DFT results

When orthorhombic In2Ga4AlP7 in No. 44 (-1% uniaxial strain along [100]) is calculated with PBEsol (remark: doubtful), the direction-averaged optical dielectric constant is 10.48 and the isotropically averaged refractive index n(λ → ∞) is 3.237. We ran HLE16 on Sr2AlTaO6 in I4/m and found that its direction-averaged optical dielectric constant is 3.962, its isotropically averaged refractive index n(λ → ∞) is 1.990 and its Δn (ne − no) is 0.001. When rhombohedral Pb3GeO6 in No. 148 (on the lattice of Pb3SnO6) is calculated with PBEsol (remark: doubtful), the direction-averaged optical dielectric constant is 12.49 and the isotropically averaged refractive index n(λ → ∞) is 3.535. When orthorhombic CaZn3SeTeS2 in No. 25 is calculated with HLE16, the direction-averaged optical dielectric constant is 4.617 and the isotropically averaged refractive index n(λ → ∞) is 2.149. We ran r2SCAN on orthorhombic BaSi2 in No. 62 (+1.6% biaxial strain in the (010) plane, other dimensions held) (remark: doubtful) and found that its direction-averaged optical dielectric constant is 9.824 and its isotropically averaged refractive index n(λ → ∞) is 3.134. When tetragonal Cs2SrF4 in No. 139 is calculated with PBEsol, the direction-averaged optical dielectric constant is 2.286, the isotropically averaged refractive index n(λ → ∞) is 1.512, the Δn (ne − no) is 0.019 and the wavenumber of the lowest-lying optical phonon at the Brillouin zone centre (negative if imaginary) is -34.34 cm^-1. We ran PBEsol on LN-type ZnSnO3 (+3% biaxial strain in the (11-20) plane) (remark: doubtful) and found that its direction-averaged optical dielectric constant is 5.171 and its isotropically averaged refractive index n(λ → ∞) is 2.274. When orthorhombic SrGaAlTe2S2 in No. 30 is calculated with PBEsol, the direction-averaged optical dielectric constant is 6.736 and the isotropically averaged refractive index n(λ → ∞) is 2.595. When Sr6SSe3Te2 in C2/m is calculated with PBEsol, the direction-averaged optical dielectric constant is 5.638 and the isotropically averaged refractive index n(λ → ∞) is 2.374. We ran PBEsol on orthorhombic Mg2CdZnTe2Se2 in No. 25 (remark: doubtful) and found that its direction-averaged optical dielectric constant is 6.646 and its isotropically averaged refractive index n(λ → ∞) is 2.578. We ran LDA on BiTaO4 in Cmc21 and found that its direction-averaged optical dielectric constant is 6.105 and its isotropically averaged refractive index n(λ → ∞) is 2.471. When rhombohedral NaLiAl2O4 in No. 166 (1 + 1 superlattice) is calculated with PBEsol, the direction-averaged optical dielectric constant is 3.039, the 300 K lattice thermal conductivity (LTC) transverse to the c axis is 23.32 W/(m·K), the lattice contribution to the c-axis thermal conductivity at 300 K is 6.449 W/(m·K), the isotropically averaged refractive index n(λ → ∞) is 1.743 and the Δn (ne − no) is -0.058.